DFT results

At the GGA-PBE level, a sheet of AlN shows an electron affinity of 2.42 eV.